DFT results

When an ordered monolayer of the carboxylic acid C12H24O3 (R-COOH → RCOO* + ½ H2, R = 11-hydroxyundecyl) on clean Mo(110) (coverage 3.58 molecules nm⁻², 1 per surface cell) is calculated with rev-vdW-DF2 (remark: this kind of calculation missed its lab check; a carboxylate has bent over, and binds through its carbon too), the film thickness from the topmost atom of the uncoated substrate to the topmost atom of the monolayer, ignoring hydrogen is 11.3 Å. We ran rev-vdW-DF2 on an ordered monolayer of the sulfonic acid C4H10O3S (R-SO3H → RSO3* + H*, R = butyl, H* on a surface anion) on (-111) face of bare monoclinic HfO2 (coverage 4.58 molecules nm⁻², 2 per surface cell) (remark: this kind of calculation missed its lab check) and found that its film thickness from the topmost atom of the uncoated substrate to the topmost atom of the monolayer, ignoring hydrogen is 7.1 Å. We ran rev-vdW-DF2 on an ordered monolayer of the alcohol C4H10O (R-OH → RO* + H*, R = butyl, H* on a surface anion) on bare monoclinic WO3(001) (1.84 molecules per nm², 1 per cell) (remark: this kind of calculation missed its lab check; protons moved, so the layer isn't quite the equation's product) and found that its film thickness from the topmost atom of the uncoated substrate to the topmost atom of the monolayer, ignoring hydrogen is 2.9 Å. When an ordered monolayer of the alkyne C20H38 (R-C≡CH → RCC* + ½ H2, R = octadecyl) on bare W(110) (4.72 molecules per nm², 1 per cell) is calculated with rev-vdW-DF2 (remark: this kind of calculation missed its lab check), the film thickness from the topmost atom of the uncoated substrate to the topmost atom of the monolayer, ignoring hydrogen is 20.9 Å. We ran rev-vdW-DF2 on an ordered monolayer of the thiol C4H10S (R-SH → RS* + H*, R = butyl, H* on a surface anion) on bare Cu2O(111) surface (coverage 4.84 molecules nm⁻², 3 per surface cell) (remark: this kind of calculation missed its lab check; a non-stoichiometric surface may be more stable; the molecules pull a cation off the surface, and may etch it) and found that its film thickness from the topmost atom of the uncoated substrate to the topmost atom of the monolayer, ignoring hydrogen is 6.1 Å. We ran rev-vdW-DF2 on an ordered monolayer of the thiol C11H24OS (R-SH → RS* + H*, R = 11-hydroxyundecyl, H* on a surface anion) on bare anatase TiO2(101) (3.45 molecules per nm², 2 per cell) (remark: this kind of calculation missed its lab check; protons moved, so the layer isn't quite the equation's product) and found that its film thickness from the topmost atom of the uncoated substrate to the topmost atom of the monolayer, ignoring hydrogen is 11.4 Å. When an ordered monolayer of the thiol C12H23F3S (R-SH → RS* + ½ H2, R = 12,12,12-trifluorododecyl) on bare Cu(111) (3.64 molecules per nm², 1 per cell) is calculated with rev-vdW-DF2 (remark: this kind of calculation missed its lab check; without the metal adatoms that real thiolates bind), the film thickness from the topmost atom of the uncoated substrate to the topmost atom of the monolayer, ignoring hydrogen is 12.3 Å. When an ordered monolayer of the phosphonic acid C8H19O3P (R-PO(OH)2 → RPO3H* + ½ H2, R = octyl) on clean Ru(0001) (coverage 4.54 molecules nm⁻², 2 per surface cell) is calculated with rev-vdW-DF2 (remark: this kind of calculation missed its lab check), the film thickness from the topmost atom of the uncoated substrate to the topmost atom of the monolayer, ignoring hydrogen is 11.1 Å.